Q: What does r²SCAN give for TiZr4Hf2 in C2/m, #12?
A: The plasma frequency is 3.80 eV, the rms Fermi velocity is 3.03 ×10⁵ m/s, the resistivity times mean free path is 10.9 ×10⁻¹⁶ Ω m², the lowest plasma frequency is 3.36 eV, the highest plasma frequency is 4.35 eV and the resistivity times mean free path along best axis is 8.36 ×10⁻¹⁶ Ω m².